First-principles data

low-density amorphous InGaZnO4 (5.53 g/cm³), O atom (bonded to 3 In and 1 Zn; 3.54 Å from the defect) at interstitial H (charge -1; as a hydroxyl; nearest metals Zn at 2.4 Å, Zn at 2.5 Å, Zn at 2.6 Å, In at 3.3 Å and Ga at 3.4 Å) / HSE06 on r2SCAN geometries (remark: such values missed their lab check; a learned potential made the glass; it may ionize in a larger cell; metals trap two of the electrons, and in HSE06 such forms are almost never as stable as charge +1; includes a lasting rearrangement of the glass) / quadrupole coupling C_Q of ¹⁷O 2.93 MHz